DFT results

Task: estimate the hybrid DFT (HSE06) result for a (100)-oriented Au4InSi surface [P-1, No. 2] (thickness t = 4.5 Å) (remark: doubtful: it includes the strain energy of another functional's geometry).
Answer: surface energy 0.65 J/m2

Q: What does DFT (LDA) give for Ni11AsSi4 [P4/mmm] (middle pair)?
A: The density of states within about 0.4 eV of the Fermi level is 0.646 states/eV per atom.

Q: What does PET-OMAD-S (machine-learned potential) give for a neutral Co monovacancy in CoAl3 [P63/mmc, No. 194] (Al-rich environment, 32 atoms per supercell)?
A: The formation energy is 1.32 eV.

Q: What does DFT (PBEsol) give for a Bi-for-Te substitution in KTeOF3 [P21, No. 4] (site fraction 1/4) (remark: doubtful)?
A: The lattice constant b is 4.665 Å and the change in volume per atom is -1.675 %.